GeSSe (P21/c), nanosheet, 1 ML by HSE06+D3 -> calculated bandgap 3.39 eV
VPt14Ni (P4/mmm), neutral platinum monovacancy (v(Pt)) (site 4 of 5), relative to the pure elements, supercell of 32 atoms by DFT-PBEsol -> defect formation enthalpy ΔHf 1.29 eV
Pb2STe(001) surface (C2/m), slab thickness = 21.5 Å by HLE16 -> calculated Eg (direct) 1.253 eV
Hf4InN3 (P63/mmc), substitutional carbon on the nitrogen site (C(N)) (site 2 of 2), 1 in every 18 substituted by SCAN+rVV10 (remark: doubtful: it includes the strain energy of another functional's geometry) -> substitution energy E_sub 1.25 eV
NaCu2H2Se2O10 (C2/m), neutral Cu vacancy, 34-atom cell by MS-B86bl -> calculated widest band gap in the vicinity of the Fermi level 2.101 eV, calculated HOMO-LUMO energy gap ΔEHL 0.178 eV
Ba2CuZnO4 (P4/mmm), substitutional antimony on the copper site (Sb(Cu)), 1 in every 4 substituted by DFT-PBEsol -> substitution energy E_sub 0.61 eV
KTiPSe5 (P-1), neutral K interstitial, 32-atom cell, from the pure elements by MACE-MPA-0 (machine-learned potential) -> defect formation enthalpy ΔHf -1.65 eV
Mn2Fe5Co (I4/mmm) by DFT-PBEsol -> density of states within about 0.4 eV of the Fermi energy 1.211 states/eV per atom, electron spin polarization in an energy window around EF 33.52 %, largest local magnetic moment (spin contribution) 2.090 Bohr magnetons